First-principles data

Y2Sc2Ga2O (space group I4/mmm) by r²SCAN => real part of the dielectric function at 633 nm -0.61, imaginary part of the dielectric constant at a wavelength of 633 nm 15